formula & space group & case & theory & remark & specific surface energy [J m-2] \\
\hline
GeAs & I4mm, no. 107 & (110) slab & r²SCAN & - & 0.45 \\
BaCaSb & I4/mmm, no. 139 & (001) slab & PBE & - & 0.26 \\
LaZrTa$_{5}$W$_{3}$ & P4/nmm, no. 129 & (001) slab & r²SCAN & - & 0.73 \\
CsIrGe & I4/mmm, no. 139 & (001) slab & r²SCAN & - & 0.04 \\
SrLuPd2 & Fm-3m & (110) surface & r²SCAN & - & 0.67 \\
LaRe$_{3}$B$_{2}$ & P6/mmm, no. 191 & (10$\bar{1}$1) slab & PBE & - & 1.89 \\
LaMg$_{2}$Ge$_{2}$ & P4/mmm, no. 123 & (110) slab & r²SCAN & - & 1.00 \\
AcRh & Cmcm & (010) surface & PBE & - & 0.56 \\
BaOsO$_{5}$ & P4, no. 75 & (101) slab & r²SCAN+rVV10 & - & 0.20 \\
ordered Cs$_{0.5}$Li$_{1.5}$Pt$_{3}$ & P$\bar{6}$2m, no. 189 & (0001) slab, alternative termination & r²SCAN & - & 0.60 \\
Cu$_{3}$Sb$_{4}$S$_{8}$ & Pm, no. 6 & (101) slab & PBE & - & 0.14 \\
CaNi$_{2}$Si$_{2}$ & I4/mmm, no. 139 & (103) slab, NM calculation & r²SCAN & - & 1.28 \\
ScAg$_{2}$Al & Fm$\bar{3}$m, no. 225 & (331) slab & r²SCAN+rVV10 & - & 1.59 \\
CsSrCu8 & Cmcm & (010) surface & PBE & - & 0.04 \\
LuPt & Cmcm, no. 63 & (010) slab & PBE & - & 1.10 \\
HfZr2 & Cm & (401) surface & r²SCAN & - & 1.95 \\
CsTi$_{2}$S$_{4}$ & R$\bar{3}$m, no. 166 & (0001) slab & PBE & - & 0.19 \\
ThIrSi$_{3}$ & I4mm, no. 107 & (100) slab & r²SCAN+rVV10 & - & 1.62 \\
Pd$_{3}$PaSe$_{4}$ & P4$_{2}$/mmc, no. 131 & (001) slab, alternative termination & r²SCAN+rVV10 & - & 1.16 \\
B2 Mg$_{0.5}$Hg$_{0.5}$ & - & (221) slab & r²SCAN & - & 0.66 \\
CaUCoSi$_{6}$ & P4mm, no. 99 & (001) slab & r²SCAN & - & 1.21 \\
CsTlF$_{2}$ & P2$_{1}$/m, no. 11 & (100) slab & r²SCAN+rVV10 & - & 0.27 \\
AuIn2 & Fm-3m & (111) surface & PBE & - & 0.49 \\
CsNO$_{2}$ & P2$_{1}$/c, no. 14 & (111) slab & r²SCAN+rVV10 & - & 0.26 \\
ZrAu$_{2}$Zn & Fm$\bar{3}$m, no. 225 & (111) slab & r²SCAN & - & 1.33 \\
ilmenite-type NaMgCl$_{3}$ & - & (01$\bar{1}$2) slab & r²SCAN+rVV10 & - & 0.32 \\
KPaIr2 & Fm-3m & (111) surface & r²SCAN & perhaps lowered by a distortion & 0.26 \\
Yb3Si5 & P-62m & (11-20) surface & r²SCAN+rVV10 & - & 1.29 \\
Th2Rh & I4/mcm & (211) surface & r²SCAN & - & 1.20 \\
CaSc$_{3}$Ge$_{4}$ & Pmm2, no. 25 & (001) slab & r²SCAN & - & 0.68 \\
YAgSn$_{2}$ & P4/mmm, no. 123 & (111) slab & r²SCAN & - & 0.71 \\
BaAuBi & P6$_{3}$/mmc, no. 194 & (0001) slab & r²SCAN+rVV10 & - & 0.84 \\